DFT results

r2SCAN+rVV10 run on C22H20Mn2N4O12P2 [P-1] finished: mean net atomic charge of N from Bader analysis = -1.35 e, mean net atomic charge of H from Bader analysis = 0.21 e, mean net atomic charge of Mn from Bader analysis = 1.57 e, mean net atomic charge of C from Bader analysis = 0.34 e, mean net atomic charge of P from Bader analysis = 3.87 e, mean net atomic charge of O from Bader analysis = -1.43 e
r²SCAN run on Hf2Al3C4 [P63/mmc] finished: mean net atomic charge of Hf from Bader analysis = 2.00 e, mean net atomic charge of Al from Bader analysis = 2.38 e, mean net atomic charge of C from Bader analysis = -2.78 e
r²SCAN run on CaZn6Ge2 [P4/mmm] finished: mean net atomic charge of Ca from Bader analysis = 1.40 e, mean net atomic charge of Zn from Bader analysis = 0.05 e, mean net atomic charge of Ge from Bader analysis = -0.85 e
r2SCAN+rVV10 run on C8H5FeNO2S [P21/m] finished: mean net atomic charge of N from Bader analysis = -1.44 e, mean net atomic charge of H from Bader analysis = 0.13 e, mean net atomic charge of Fe from Bader analysis = 1.03 e, mean net atomic charge of C from Bader analysis = 0.24 e, mean net atomic charge of O from Bader analysis = -1.19 e, mean net atomic charge of S from Bader analysis = 0.19 e